First-principles data

We ran PBEsol on diffusion of the F interstitial or interstitialcy along the (11-22) twin boundary in WC-type TaN (remark: not checked against measurements) and found that its E_segr vs the same defect in bulk TaN (<0 = bound) is -4.68 eV.